Relaxed structures from a DFT study of these cases:
- MoO2Cl2 adsorbed on a full inhibitor layer of butylsilane (bound by SiH3(nBu) + H* → SiC4H11* + H2; 2.7 per nm²) on amorphous Al2O3 with 7.2 OH per nm²
- the reaction O-H* + MoO2Cl2 → O-MoO2Cl* + HCl at a full inhibitor layer of butylsilane (bound by SiH3(nBu) + H* → SiC4H11* + H2; 2.7 per nm²) on amorphous Al2O3 with 7.2 OH per nm²
- the reaction O-[C4H11Si]* + MoO2Cl2 → O-MoOCl2(O[C4H11Si])* at a full inhibitor layer of butylsilane (bound by SiH3(nBu) + H* → SiC4H11* + H2; 2.7 per nm²) on amorphous Al2O3 with 7.2 OH per nm²
- MoO2Cl2 adsorbed on a full inhibitor layer of butylsilane (bound by SiH3(nBu) + H* → SiC4H11* + H2; 2.7 per nm²), less one molecule per cell, on amorphous Al2O3 with 7.2 OH per nm²
- the reaction O-H* + MoO2Cl2 → O-MoO2Cl* + HCl at a full inhibitor layer of butylsilane (bound by SiH3(nBu) + H* → SiC4H11* + H2; 2.7 per nm²), less one molecule per cell, on amorphous Al2O3 with 7.2 OH per nm²
- the reaction O-[C4H11Si]* + MoO2Cl2 → O-MoOCl2(O[C4H11Si])* at a full inhibitor layer of butylsilane (bound by SiH3(nBu) + H* → SiC4H11* + H2; 2.7 per nm²), less one molecule per cell, on amorphous Al2O3 with 7.2 OH per nm²

They can include metastable forms and reference structures, such as a clean host or a free molecule. Learned potentials proposed many of the starting structures, and made any amorphous part.

A slab (Al36C8Cl2H34MoO63Si2), relaxed in r2SCAN+rVV10 with the first 52 atoms held:
146
Lattice="10.3634 0 0 -0.0736 10.699 0 0 0 30" pbc="T T F"
H 0.559 4.656 6
H 9.607 0.713 6.199
H 5.632 10.403 6.731
O 0.467 5.129 6.829
O 9.748 10.666 6.761
H 9.216 6.821 7.071
O 5.081 10.394 7.52
H 5.85 3.325 7.611
H 1.074 0.032 7.696
O 8.667 6.339 7.703
O 9.895 2.857 7.856
O 7.309 9.059 7.923
O 7.394 1.112 8.008
O 5.21 2.731 8.013
O 2.407 3.369 8.13
Al 9.449 4.684 8.081
Al 1.776 5.05 8.104
O 2.843 6.349 8.106
Al 8.641 10.293 8.097
O 1.708 0.529 8.281
Al 1.059 2.227 8.485
Al 5.694 1.061 8.626
O 7.882 4.029 8.639
O 9.609 8.793 8.656
Al 8.473 2.212 8.85
Al 5.698 9.097 8.78
Al 8.071 7.672 8.858
O 3.776 9.044 9.201
Al 3.864 3.176 9.336
O 0.419 4.942 9.326
O 9.387 0.712 9.424
Al 3.141 7.388 9.432
O 4.031 1.361 9.509
O 6.329 7.542 9.528
Al 2.936 10.63 9.5
O 5.972 10.427 9.972
Al 6.879 4.149 10.114
O 0.801 2.328 10.245
O 5.134 4.168 10.174
Al 10.305 8.272 10.16
O 1.593 7.613 10.329
O 9.011 7.104 10.36
O 7.605 2.534 10.503
O 2.728 4.054 10.619
Al 0.226 0.58 10.739
O 4.096 6.629 10.674
Al 0.954 4.024 10.781
O 1.936 10.629 10.955
O 7.274 5.504 11.122
Al 5.875 6.843 11.183
O 9.971 9.604 11.252
Al 4.009 4.947 11.604
Al 8.888 5.93 11.695
Al 5.904 10.131 11.652
O 10.053 4.544 11.951
Al 8.036 1.818 12.079
Al 1.987 7.272 12.091
O 9.767 1.336 12.213
O 6.372 8.439 12.184
O 6.955 0.533 12.544
O 4.39 10.511 12.528
O 2.469 5.648 12.56
O 5.236 5.966 12.617
O 0.263 7.436 12.672
Al 2.538 10.377 12.688
O 4.512 3.561 12.774
Al 10.071 9.133 12.897
O 2.727 8.529 13.091
O 7.642 3.113 13.186
O 2.305 1.411 13.321
O 8.609 5.931 13.503
O 0.871 10.209 13.54
Al 0.408 1.193 13.715
Al 3.481 2.582 13.829
Al 6.014 3.303 13.781
Al 9.677 4.363 13.802
Al 7.059 8.486 13.857
O 8.808 8.623 13.983
Al 5.241 0.188 14.108
Al 2.264 5.351 14.306
Al 5.129 6.127 14.322
O 0.287 2.899 14.361
Al 9.961 7.039 14.448
O 5.048 1.888 14.495
O 0.546 5.508 14.518
H 1.241 3.244 14.676
O 6.567 9.969 14.743
O 2.599 3.728 14.785
O 6.49 7.133 14.808
O 9.388 0.886 14.914
O 6.051 4.698 14.905
O 3.493 6.558 14.856
Al 2.828 8.309 14.981
O 3.831 9.955 14.98
Al 7.639 5.617 15.089
O 0.98 8.018 15.224
O 8.673 4.153 15.344
Al 7.992 0.058 15.577
Al 9.163 2.522 15.813
O 8.868 6.719 15.929
H 3.864 10.063 15.947
O 7.526 1.693 16.188
H 0.865 7.997 16.189
H 8.538 7.486 16.416
H 1.979 1.19 16.576
H 6.823 1.925 16.802
O 3.05 8.445 16.751
O 8.268 9.649 16.93
H 5.466 3.507 17.074
O 10.155 2.369 17.211
H 4.262 5.72 17.232
H 9.141 9.828 17.325
O 5.755 10.49 17.439
Si 0.922 1.301 17.642
H 4.043 2.628 17.614
H 0.266 10.604 17.704
H 2.798 4.918 17.757
H 1.02 7.532 17.944
C 4.932 3.159 17.965
C 3.721 5.387 18.126
Si 2.449 7.985 18.177
H 5.556 2.44 18.507
Mo 6.751 9.794 18.628
Cl 7.224 7.52 18.655
C 4.567 4.344 18.851
C 3.394 6.6 19
H 2.361 9.14 19.11
O 7.908 0.245 19.209
H 2.015 2.788 19.163
H 5.48 4.827 19.218
C 1.663 1.756 19.284
H 4.328 7.025 19.388
H 2.554 1.15 19.487
H 4.032 3.993 19.74
H 2.822 6.289 19.884
H 0.044 10.314 20.115
H 10.074 2.109 20.165
Cl 5.316 9.623 20.38
C 0.672 1.67 20.456
C 0.445 0.245 20.949
H 1.04 2.275 21.293
H 1.328 10.527 21.284
H 8.815 0.547 21.739
C 9.786 0.173 22.074
H 9.573 9.848 22.425
H 10.098 0.778 22.929

A slab (Al36C8H34O61Si2), relaxed in r2SCAN+rVV10 with the first 52 atoms held:
141
Lattice="10.3634 0 0 -0.0736 10.699 0 0 0 27.5" pbc="T T F"
H 0.559 4.656 6
H 9.607 0.713 6.199
H 5.632 10.403 6.731
O 0.467 5.129 6.829
O 9.748 10.666 6.761
H 9.216 6.821 7.071
O 5.081 10.394 7.52
H 5.85 3.325 7.611
H 1.074 0.032 7.696
O 8.667 6.339 7.703
O 9.895 2.857 7.856
O 7.309 9.059 7.923
O 7.394 1.112 8.008
O 5.21 2.731 8.013
O 2.407 3.369 8.13
Al 9.449 4.684 8.081
Al 1.776 5.05 8.104
O 2.843 6.349 8.106
Al 8.641 10.293 8.097
O 1.708 0.529 8.281
Al 1.059 2.227 8.485
Al 5.694 1.061 8.626
O 7.882 4.029 8.639
O 9.609 8.793 8.656
Al 8.473 2.212 8.85
Al 5.698 9.097 8.78
Al 8.071 7.672 8.858
O 3.776 9.044 9.201
Al 3.864 3.176 9.336
O 0.419 4.942 9.326
O 9.387 0.712 9.424
Al 3.141 7.388 9.432
O 4.031 1.361 9.509
O 6.329 7.542 9.528
Al 2.936 10.63 9.5
O 5.972 10.427 9.972
Al 6.879 4.149 10.114
O 0.801 2.328 10.245
O 5.134 4.168 10.174
Al 10.305 8.272 10.16
O 1.593 7.613 10.329
O 9.011 7.104 10.36
O 7.605 2.534 10.503
O 2.728 4.054 10.619
Al 0.226 0.58 10.739
O 4.096 6.629 10.674
Al 0.954 4.024 10.781
O 1.936 10.629 10.955
O 7.274 5.504 11.122
Al 5.875 6.843 11.183
O 9.971 9.604 11.252
Al 4.009 4.947 11.604
Al 5.893 10.121 11.639
Al 8.888 5.932 11.7
O 10.047 4.544 11.948
Al 8.018 1.818 12.089
Al 1.991 7.272 12.086
O 9.743 1.322 12.213
O 6.373 8.448 12.19
O 4.393 10.528 12.489
O 6.886 0.558 12.581
O 2.473 5.652 12.565
O 5.238 5.968 12.618
O 0.27 7.435 12.673
Al 2.556 10.393 12.704
O 4.517 3.564 12.762
Al 10.086 9.134 12.897
O 2.738 8.53 13.074
O 7.641 3.124 13.187
O 2.298 1.434 13.302
O 8.601 5.925 13.509
O 0.879 10.218 13.545
Al 0.398 1.198 13.716
Al 3.482 2.591 13.817
Al 6.012 3.337 13.778
Al 9.652 4.356 13.804
Al 7.058 8.505 13.87
Al 5.336 0.245 14.029
O 8.806 8.629 13.957
O 0.285 2.908 14.341
Al 2.258 5.366 14.313
Al 5.127 6.14 14.321
Al 9.963 7.038 14.448
O 5.062 1.917 14.498
O 0.533 5.503 14.514
H 1.234 3.256 14.64
O 2.607 3.741 14.773
O 6.483 7.147 14.808
O 6.585 9.985 14.788
O 9.383 0.91 14.918
O 6.043 4.714 14.912
O 3.495 6.573 14.863
O 3.788 10.056 14.871
Al 2.834 8.335 14.95
Al 7.637 5.632 15.111
O 0.995 8.015 15.209
O 8.649 4.138 15.359
Al 8.019 10.652 15.656
Al 9.162 2.507 15.848
H 3.638 10.388 15.769
O 8.861 6.761 15.921
H 0.914 8.091 16.17
H 8.576 7.611 16.322
O 7.61 1.566 16.367
H 1.944 1.263 16.504
O 2.98 8.482 16.714
O 8.434 9.4 16.783
H 6.947 1.819 17.011
H 1.05 4.894 16.99
O 10.196 2.496 17.219
H 3.269 3.49 17.266
H 4.726 5.948 17.279
H 6.122 8.053 17.285
H 5.886 3.678 17.419
Si 1.335 2.064 17.635
H 7.247 5.799 17.569
H 8.944 9.601 17.569
H 2.465 5.694 17.655
C 1.731 4.903 17.85
H 4.377 10.284 17.837
C 2.442 3.547 17.98
Si 3.918 8.853 17.972
H 9.917 6.617 18.1
C 5.458 7.806 18.123
C 5.239 6.292 18.186
C 6.347 4 18.359
C 6.537 5.51 18.358
H 7.306 3.489 18.486
H 1.292 1.133 18.801
H 0.988 7.42 18.759
C 0.248 6.634 18.942
H 2.887 3.457 18.978
H 4.563 6.039 19.013
H 5.989 8.143 19.024
C 0.93 5.28 19.09
H 5.688 3.689 19.173
H 3.129 8.765 19.233
H 0.18 4.505 19.286
H 7.03 5.825 19.284
H 10.054 6.907 19.84
H 1.6 5.293 19.958

A slab (Al36C8H34O61Si2), relaxed in r2SCAN+rVV10 with the first 52 atoms held:
141
Lattice="10.3634 0 0 -0.0736 10.699 0 0 0 27.5" pbc="T T F"
H 0.559 4.656 6
H 9.607 0.713 6.199
H 5.632 10.403 6.731
O 0.467 5.129 6.829
O 9.748 10.666 6.761
H 9.216 6.821 7.071
O 5.081 10.394 7.52
H 5.85 3.325 7.611
H 1.074 0.032 7.696
O 8.667 6.339 7.703
O 9.895 2.857 7.856
O 7.309 9.059 7.923
O 7.394 1.112 8.008
O 5.21 2.731 8.013
O 2.407 3.369 8.13
Al 9.449 4.684 8.081
Al 1.776 5.05 8.104
O 2.843 6.349 8.106
Al 8.641 10.293 8.097
O 1.708 0.529 8.281
Al 1.059 2.227 8.485
Al 5.694 1.061 8.626
O 7.882 4.029 8.639
O 9.609 8.793 8.656
Al 8.473 2.212 8.85
Al 5.698 9.097 8.78
Al 8.071 7.672 8.858
O 3.776 9.044 9.201
Al 3.864 3.176 9.336
O 0.419 4.942 9.326
O 9.387 0.712 9.424
Al 3.141 7.388 9.432
O 4.031 1.361 9.509
O 6.329 7.542 9.528
Al 2.936 10.63 9.5
O 5.972 10.427 9.972
Al 6.879 4.149 10.114
O 0.801 2.328 10.245
O 5.134 4.168 10.174
Al 10.305 8.272 10.16
O 1.593 7.613 10.329
O 9.011 7.104 10.36
O 7.605 2.534 10.503
O 2.728 4.054 10.619
Al 0.226 0.58 10.739
O 4.096 6.629 10.674
Al 0.954 4.024 10.781
O 1.936 10.629 10.955
O 7.274 5.504 11.122
Al 5.875 6.843 11.183
O 9.971 9.604 11.252
Al 4.009 4.947 11.604
Al 5.894 10.118 11.637
Al 8.888 5.934 11.702
O 10.051 4.549 11.952
Al 8.017 1.818 12.091
Al 1.988 7.269 12.085
O 9.744 1.325 12.21
O 6.375 8.447 12.189
O 4.393 10.531 12.481
O 6.884 0.556 12.583
O 2.473 5.649 12.569
O 5.238 5.97 12.619
O 0.268 7.432 12.673
Al 2.559 10.398 12.699
O 4.511 3.57 12.768
Al 10.089 9.133 12.898
O 2.737 8.532 13.065
O 7.633 3.122 13.188
O 2.299 1.443 13.292
O 8.605 5.928 13.515
O 0.882 10.223 13.538
Al 0.403 1.201 13.713
Al 3.479 2.596 13.826
Al 6.007 3.34 13.778
Al 9.665 4.369 13.809
Al 7.059 8.505 13.869
Al 5.34 0.249 14.018
O 8.806 8.627 13.957
O 0.286 2.913 14.337
Al 2.263 5.365 14.317
Al 5.127 6.144 14.322
O 5.061 1.918 14.498
O 0.541 5.511 14.529
Al 9.96 7.044 14.457
H 1.223 3.254 14.659
O 2.615 3.744 14.799
O 6.485 7.148 14.809
O 6.583 9.984 14.787
O 9.369 0.912 14.897
O 6.043 4.717 14.915
O 3.493 6.582 14.865
Al 2.828 8.344 14.938
O 3.794 10.054 14.858
Al 7.638 5.633 15.116
O 0.985 8.037 15.191
O 8.653 4.14 15.358
Al 8.012 10.659 15.648
Al 9.156 2.507 15.828
H 3.64 10.387 15.754
O 8.862 6.757 15.936
H 0.894 8.187 16.142
H 1.78 1.043 16.164
H 8.575 7.601 16.344
O 7.603 1.577 16.353
O 2.946 8.512 16.703
O 8.447 9.426 16.789
H 6.915 1.844 16.965
O 10.235 2.438 17.171
H 4.585 5.971 17.257
H 6.064 8.016 17.27
H 5.664 3.637 17.394
Si 1.214 1.585 17.457
H 3.002 3.214 17.454
H 7.097 5.707 17.545
H 8.991 9.655 17.544
H 4.367 10.3 17.816
Si 3.884 8.876 17.961
C 5.397 7.79 18.111
C 5.113 6.287 18.165
H 0.896 0.366 18.266
C 2.54 2.627 18.256
C 6.12 3.949 18.339
C 6.376 5.449 18.336
H 7.053 3.398 18.493
H 3.321 1.96 18.644
H 1.304 4.259 18.933
H 4.428 6.06 18.992
H 5.942 8.101 19.012
H 5.434 3.672 19.143
H 3.091 8.819 19.222
H 6.881 5.742 19.263
C 2.029 3.557 19.361
H 2.857 4.166 19.743
H 0.51 2.26 20.163
C 1.379 2.821 20.526
H 2.08 2.074 20.918
H 0.226 4.495 21.273
C 0.944 3.76 21.642
H 1.798 4.309 22.047
H 0.475 3.219 22.465

A slab (Al36C8Cl2H34MoO63Si2), relaxed in r2SCAN+rVV10 with the first 52 atoms held:
146
Lattice="10.3634 0 0 -0.0736 10.699 0 0 0 30" pbc="T T F"
H 0.559 4.656 6
H 9.607 0.713 6.199
H 5.632 10.403 6.731
O 0.467 5.129 6.829
O 9.748 10.666 6.761
H 9.216 6.821 7.071
O 5.081 10.394 7.52
H 5.85 3.325 7.611
H 1.074 0.032 7.696
O 8.667 6.339 7.703
O 9.895 2.857 7.856
O 7.309 9.059 7.923
O 7.394 1.112 8.008
O 5.21 2.731 8.013
O 2.407 3.369 8.13
Al 9.449 4.684 8.081
Al 1.776 5.05 8.104
O 2.843 6.349 8.106
Al 8.641 10.293 8.097
O 1.708 0.529 8.281
Al 1.059 2.227 8.485
Al 5.694 1.061 8.626
O 7.882 4.029 8.639
O 9.609 8.793 8.656
Al 8.473 2.212 8.85
Al 5.698 9.097 8.78
Al 8.071 7.672 8.858
O 3.776 9.044 9.201
Al 3.864 3.176 9.336
O 0.419 4.942 9.326
O 9.387 0.712 9.424
Al 3.141 7.388 9.432
O 4.031 1.361 9.509
O 6.329 7.542 9.528
Al 2.936 10.63 9.5
O 5.972 10.427 9.972
Al 6.879 4.149 10.114
O 0.801 2.328 10.245
O 5.134 4.168 10.174
Al 10.305 8.272 10.16
O 1.593 7.613 10.329
O 9.011 7.104 10.36
O 7.605 2.534 10.503
O 2.728 4.054 10.619
Al 0.226 0.58 10.739
O 4.096 6.629 10.674
Al 0.954 4.024 10.781
O 1.936 10.629 10.955
O 7.274 5.504 11.122
Al 5.875 6.843 11.183
O 9.971 9.604 11.252
Al 4.009 4.947 11.604
Al 5.906 10.122 11.645
Al 8.885 5.939 11.705
O 10.051 4.556 11.95
Al 8.027 1.818 12.084
Al 1.981 7.271 12.09
O 9.755 1.332 12.196
O 6.385 8.44 12.188
O 4.398 10.516 12.499
O 6.918 0.545 12.572
O 2.467 5.65 12.564
O 5.235 5.973 12.622
O 0.256 7.441 12.683
Al 2.557 10.382 12.694
O 4.519 3.565 12.764
Al 10.078 9.141 12.904
O 2.735 8.523 13.078
O 7.645 3.12 13.184
O 2.31 1.43 13.292
O 8.607 5.941 13.523
O 0.886 10.22 13.528
Al 0.42 1.205 13.683
Al 3.489 2.587 13.816
Al 6.017 3.322 13.775
Al 9.669 4.373 13.802
Al 7.054 8.487 13.87
O 8.805 8.662 14.004
Al 5.298 0.22 14.058
O 0.294 2.913 14.312
Al 2.264 5.363 14.311
Al 5.131 6.13 14.328
O 5.061 1.906 14.492
O 0.545 5.514 14.528
Al 9.969 7.047 14.473
H 1.243 3.257 14.626
O 2.605 3.735 14.771
O 6.492 7.134 14.819
O 6.57 9.968 14.773
O 9.397 0.898 14.856
O 6.049 4.7 14.906
O 3.495 6.564 14.867
O 3.801 10.026 14.899
Al 2.828 8.323 14.962
Al 7.637 5.613 15.128
O 0.978 8.044 15.214
O 8.672 4.135 15.35
Al 8.016 10.669 15.561
Al 9.181 2.493 15.795
H 3.693 10.242 15.839
O 8.872 6.737 15.949
H 0.883 8.219 16.164
O 7.615 1.584 16.275
H 8.576 7.534 16.413
H 2.118 1.302 16.468
O 2.968 8.513 16.709
H 6.95 1.808 16.933
O 8.424 9.621 16.909
O 10.268 2.395 17.118
H 4.649 5.655 17.174
H 3.103 3.805 17.256
H 0.825 4.964 17.349
H 5.822 3.381 17.398
H 5.886 7.862 17.358
H 7.152 5.546 17.471
Si 1.419 2.079 17.552
C 2.37 3.606 18.041
C 5.128 5.97 18.111
C 1.446 4.815 18.242
C 5.254 7.492 18.176
Si 3.615 8.384 18.186
C 6.317 3.734 18.31
C 6.457 5.247 18.275
H 7.291 3.25 18.421
H 2.047 5.722 18.357
O 6.312 10.562 18.446
H 1.412 1.125 18.723
Mo 7.906 10.022 18.654
H 0.899 10.497 18.7
H 9.467 6.151 18.779
Cl 0.419 9.264 18.812
H 3.742 9.753 18.763
H 4.455 5.628 18.905
H 2.936 3.407 18.958
H 2.753 7.595 19.107
H 5.769 7.76 19.104
H 5.702 3.421 19.157
H 6.949 5.601 19.185
H 10.256 3.787 19.32
C 0.531 4.667 19.454
O 7.83 8.622 19.588
C 10.033 5.9 19.681
Cl 8.858 1.065 19.844
H 0.288 6.762 19.936
H 1.142 4.474 20.343
H 9.319 5.756 20.493

A slab (Al36C8ClH33MoO63Si2), relaxed in r2SCAN+rVV10 with the first 52 atoms held:
144
Lattice="10.3634 0 0 -0.0736 10.699 0 0 0 30" pbc="T T F"
H 0.559 4.656 6
H 9.607 0.713 6.199
H 5.632 10.403 6.731
O 0.467 5.129 6.829
O 9.748 10.666 6.761
H 9.216 6.821 7.071
O 5.081 10.394 7.52
H 5.85 3.325 7.611
H 1.074 0.032 7.696
O 8.667 6.339 7.703
O 9.895 2.857 7.856
O 7.309 9.059 7.923
O 7.394 1.112 8.008
O 5.21 2.731 8.013
O 2.407 3.369 8.13
Al 9.449 4.684 8.081
Al 1.776 5.05 8.104
O 2.843 6.349 8.106
Al 8.641 10.293 8.097
O 1.708 0.529 8.281
Al 1.059 2.227 8.485
Al 5.694 1.061 8.626
O 7.882 4.029 8.639
O 9.609 8.793 8.656
Al 8.473 2.212 8.85
Al 5.698 9.097 8.78
Al 8.071 7.672 8.858
O 3.776 9.044 9.201
Al 3.864 3.176 9.336
O 0.419 4.942 9.326
O 9.387 0.712 9.424
Al 3.141 7.388 9.432
O 4.031 1.361 9.509
O 6.329 7.542 9.528
Al 2.936 10.63 9.5
O 5.972 10.427 9.972
Al 6.879 4.149 10.114
O 0.801 2.328 10.245
O 5.134 4.168 10.174
Al 10.305 8.272 10.16
O 1.593 7.613 10.329
O 9.011 7.104 10.36
O 7.605 2.534 10.503
O 2.728 4.054 10.619
Al 0.226 0.58 10.739
O 4.096 6.629 10.674
Al 0.954 4.024 10.781
O 1.936 10.629 10.955
O 7.274 5.504 11.122
Al 5.875 6.843 11.183
O 9.971 9.604 11.252
Al 4.009 4.947 11.604
Al 5.904 10.124 11.645
Al 8.889 5.935 11.702
O 10.04 4.541 11.943
Al 8.029 1.818 12.087
Al 1.977 7.272 12.081
O 9.754 1.325 12.207
O 6.382 8.447 12.198
O 4.402 10.518 12.503
O 6.908 0.552 12.585
O 2.468 5.657 12.557
O 5.234 5.975 12.623
O 0.245 7.427 12.657
Al 2.559 10.39 12.689
O 4.533 3.559 12.752
Al 10.084 9.134 12.904
O 2.726 8.532 13.062
O 7.661 3.129 13.187
O 2.312 1.429 13.281
O 8.589 5.919 13.519
O 0.886 10.218 13.537
Al 0.42 1.202 13.703
Al 3.494 2.586 13.805
Al 6.022 3.326 13.774
Al 9.636 4.334 13.796
Al 7.057 8.493 13.88
O 8.807 8.641 13.991
Al 5.328 0.227 14.055
O 0.295 2.906 14.328
Al 2.249 5.374 14.303
Al 5.124 6.139 14.328
Al 9.949 7.017 14.437
O 5.069 1.909 14.491
O 0.523 5.489 14.498
H 1.247 3.262 14.612
O 2.611 3.749 14.734
O 6.486 7.14 14.827
O 6.601 9.98 14.808
O 9.398 0.907 14.892
O 6.04 4.705 14.906
O 3.486 6.582 14.86
Al 2.804 8.335 14.936
O 3.824 10.014 14.9
Al 7.631 5.601 15.131
O 0.957 8.008 15.16
O 8.661 4.115 15.372
Al 8.043 10.669 15.623
H 3.674 10.318 15.809
Al 9.21 2.493 15.864
O 8.871 6.72 15.933
H 0.905 8.123 16.121
H 2.064 1.422 16.202
O 7.655 1.558 16.391
H 8.582 7.524 16.388
O 2.818 8.508 16.696
O 8.535 9.565 16.918
H 0.927 4.888 17.015
H 7.078 1.726 17.141
H 3.319 3.683 17.112
O 10.303 2.407 17.188
H 4.559 5.882 17.223
Si 1.511 2.085 17.446
H 5.838 3.606 17.384
H 5.878 8.041 17.375
H 7.062 5.821 17.492
H 2.31 5.786 17.617
C 2.505 3.629 17.839
C 1.671 4.918 17.82
Si 3.668 8.79 18.039
H 4.138 10.218 18.007
C 5.047 6.206 18.15
C 5.193 7.729 18.178
C 6.287 3.973 18.312
C 6.386 5.491 18.301
H 7.278 3.524 18.436
H 9.616 6.246 18.365
H 1.693 1.07 18.51
Mo 8.257 9.764 18.741
H 2.974 3.512 18.822
H 0.615 7.268 18.844
O 6.954 0.03 18.955
H 4.382 5.879 18.958
H 5.666 3.63 19.142
C 0.943 5.148 19.14
C 0.043 6.371 19.107
H 5.682 8.021 19.113
H 6.884 5.842 19.209
H 2.801 8.617 19.237
H 0.347 4.259 19.38
O 7.952 8.251 19.416
H 1.685 5.247 19.94
Cl 9.965 10.654 19.901
H 9.931 6.558 20.07

A slab (Al36C8Cl2H34MoO63Si2), relaxed in r2SCAN+rVV10 with the first 52 atoms held:
146
Lattice="10.3634 0 0 -0.0736 10.699 0 0 0 30" pbc="T T F"
H 0.559 4.656 6
H 9.607 0.713 6.199
H 5.632 10.403 6.731
O 0.467 5.129 6.829
O 9.748 10.666 6.761
H 9.216 6.821 7.071
O 5.081 10.394 7.52
H 5.85 3.325 7.611
H 1.074 0.032 7.696
O 8.667 6.339 7.703
O 9.895 2.857 7.856
O 7.309 9.059 7.923
O 7.394 1.112 8.008
O 5.21 2.731 8.013
O 2.407 3.369 8.13
Al 9.449 4.684 8.081
Al 1.776 5.05 8.104
O 2.843 6.349 8.106
Al 8.641 10.293 8.097
O 1.708 0.529 8.281
Al 1.059 2.227 8.485
Al 5.694 1.061 8.626
O 7.882 4.029 8.639
O 9.609 8.793 8.656
Al 8.473 2.212 8.85
Al 5.698 9.097 8.78
Al 8.071 7.672 8.858
O 3.776 9.044 9.201
Al 3.864 3.176 9.336
O 0.419 4.942 9.326
O 9.387 0.712 9.424
Al 3.141 7.388 9.432
O 4.031 1.361 9.509
O 6.329 7.542 9.528
Al 2.936 10.63 9.5
O 5.972 10.427 9.972
Al 6.879 4.149 10.114
O 0.801 2.328 10.245
O 5.134 4.168 10.174
Al 10.305 8.272 10.16
O 1.593 7.613 10.329
O 9.011 7.104 10.36
O 7.605 2.534 10.503
O 2.728 4.054 10.619
Al 0.226 0.58 10.739
O 4.096 6.629 10.674
Al 0.954 4.024 10.781
O 1.936 10.629 10.955
O 7.274 5.504 11.122
Al 5.875 6.843 11.183
O 9.971 9.604 11.252
Al 4.009 4.947 11.604
Al 5.884 10.113 11.632
Al 8.89 5.933 11.708
O 10.071 4.564 11.963
Al 8.01 1.808 12.095
Al 1.991 7.285 12.081
O 9.73 1.309 12.208
O 6.368 8.446 12.187
O 4.385 10.551 12.464
O 6.874 0.542 12.586
O 2.467 5.653 12.56
O 5.24 5.967 12.613
O 0.287 7.45 12.691
Al 2.554 10.406 12.699
O 4.473 3.607 12.817
Al 10.097 9.155 12.904
O 2.753 8.532 13.063
O 7.596 3.09 13.204
O 2.28 1.473 13.26
O 8.628 5.943 13.519
O 0.895 10.243 13.532
Al 0.383 1.225 13.736
Al 3.487 2.551 13.809
Al 5.995 3.35 13.803
Al 9.714 4.382 13.838
Al 7.07 8.516 13.862
Al 5.354 0.244 14.004
O 8.816 8.629 13.959
Al 2.258 5.422 14.294
Al 5.139 6.157 14.313
O 0.154 2.886 14.375
O 5.049 1.913 14.493
Al 9.962 7.075 14.473
O 0.561 5.539 14.573
O 2.598 3.747 14.823
O 6.494 7.157 14.795
O 6.574 9.973 14.787
O 3.803 10.057 14.825
O 9.355 0.822 14.912
O 6.031 4.731 14.923
O 3.503 6.572 14.851
Al 2.851 8.364 14.942
H 1.683 3.36 14.963
Al 7.641 5.658 15.115
O 1.006 8.065 15.21
O 8.627 4.186 15.362
Al 9.12 2.505 15.637
H 3.644 10.416 15.715
Al 7.98 10.638 15.689
O 8.86 6.783 15.95
H 0.891 8.269 16.148
O 7.577 1.605 16.283
H 8.574 7.628 16.363
Cl 1.981 1.006 16.525
O 3.052 8.477 16.694
O 8.377 9.404 16.837
H 6.881 1.922 16.864
O 10.065 2.53 17.174
H 4.403 5.955 17.236
H 5.271 3.499 17.296
H 6.151 7.781 17.303
H 6.87 5.397 17.613
H 8.908 9.645 17.603
H 4.682 10.228 17.609
H 0.591 5.412 17.653
Si 4.054 8.891 17.891
C 5.428 7.646 18.117
C 4.946 6.194 18.158
C 5.652 3.748 18.292
Mo 0.63 1.673 18.436
C 6.084 5.204 18.359
H 1.12 7.651 18.402
H 6.486 3.082 18.539
C 0.741 5.54 18.732
O 10.211 0.221 18.75
H 8.628 4.323 18.757
H 4.855 3.538 19.007
H 1.758 5.195 18.958
H 4.218 6.061 18.969
H 5.97 7.892 19.039
C 0.594 7.02 19.13
H 9.902 7.321 19.088
H 3.291 9.018 19.161
H 6.564 5.407 19.322
Cl 2.69 1.612 19.512
Si 9.857 4.438 19.577
O 0.049 2.867 19.733
H 1.348 9.458 20.305
H 2.231 7.118 20.507
C 1.153 7.311 20.52
H 9.502 4.891 20.943
C 0.892 8.736 20.984
H 10.184 8.947 21.019
H 0.727 6.605 21.241
H 1.302 8.91 21.98
